Crystal, Space group, Functional, Average of the 6 shortest interatomic distances from the Se site [Å]
Te₄As₃PSe₂, "Cm, monoclinic", rVV10, 2.904